Simulation summary

SrNiSi2, (11-20) film, about 10 Å thick (on the ordered crystal's own axes); r²SCAN (remark: doubtful); DOS within ~0.2 eV of E_F 0.462 states/eV per atom